Crystal, Space group, System, Theory, Remark, Result
Co₂Pb₂Sr, "I4/mmm, #139", -, DFT-LDA, without LO-TO splitting, maximum zone-center phonon frequency (no LO-TO splitting) 220 cm^-1
Al₅BHf₃, "R32, #155", -, DFT (PBEsol), -, transverse sound velocity vt of the polycrystalline aggregate 2.872 km/s; Debye temperature from elastic constants 377.5 K
thallium bismuth telluride, "R3m, #160", -, PET-OMat-S (machine-learned potential), -, min. optical phonon freq. at Γ (imag. as negative) 30.35 cm^-1
beryllium telluride, "P4₂/mnm, #136", pressurized to 4 GPa, DFT (r2SCAN), -, volume strain εV -6.307 %
Cl₂FHSr₂, "P4̄m2, #115", -, SevenNet-l3i5+D3(BJ) (machine-learned potential), without LO-TO splitting, maximum zone-center phonon frequency (no LO-TO splitting) 980 cm^-1
ordered Ta₂Ge₀.₅Si₀.₅, "I422, #97", -, SCAN+rVV10, -, density of states within about 0.2 eV of the Fermi energy 0.550 states/eV per atom
Al₃Co₂Ru, "P4/mmm, #123", -, PET-OMAD-S (machine-learned potential), -, polycrystalline shear modulus in the Voigt-Reuss-Hill approximation 113.5 GPa; isotropic Young's modulus in the Voigt–Reuss–Hill (VRH) scheme 283.2 GPa; elastic stiffness constant C11 301.0 GPa; elastic stiffness constant C12 130.1 GPa; elastic stiffness constant C13 125.2 GPa; elastic stiffness constant C33 318.1 GPa
BiSbSTe2, Cm, -, r2SCAN+D3(BJ), -, unit-cell parameter a 20.29 angstrom; b 4.200 angstrom; cell length c 7.299 angstrom; crystal density 6.650 g/cc; average nearest-neighbour interatomic distance 2.892 angstrom; conventional-cell β 97.04 deg
HgZn2S3, C2, -, DFT (r2SCAN), without LO-TO splitting, maximum zone-center phonon frequency (no LO-TO splitting) 362 cm^-1
HgCd2Sn2Te5, Imm2, -, HISS, doubtful, density of states within about 0.2 eV of the Fermi energy 0.194 states/eV per atom
Ge₃In₂O₁₂Rb₂Si, "P1, #1", -, r2SCAN+D3(BJ), -, CBM effective mass 0.35 m_0
MgN₂Ti, "R3̄m, #166", pressurized to 3 GPa, B3PW91, -, cell volume per atom 9.6 Å3/atom